First-principles data

When cubic Be4B6O12S (I-43m) is calculated with r2SCAN, the mean atomic volume is 8.0 Å3/atom.